Calculations on the Zr–C complex (Zr_Al–C_O) in α-Al2O3 (charge +1, C1 symmetry) with r2SCAN meta-GGA yield a defect bond length d_C-O from a single-k-point calculation in the 80-site supercell of 1.720 Å and a net integrated spin magnetization of 0 μB.
Calculations on a C atom (in C12H9Co2O6; bonded to O and Co, and to O and Ru of the surface) of reacted dicobalt hexacarbonyl tert-butylacetylene (split into C12H9Co2O6 (on O and Ru) and H (on Ru)) on 0.25 ML O(hcp)/Ru(0001)-(2×2) (coverage 0.57 per nm²) with r2SCAN+rVV10 (remark: other products may be lower) yield a d_C-O of 1.28 Å, a d_C-Co of 1.95 Å, an adsorbate–surface C–O bond length of 1.29 Å, an adsorbate–surface C–Ru bond length of 2.45 Å and a vertical position with respect to the top non-H surface atom prior to adsorption of 0.9 Å.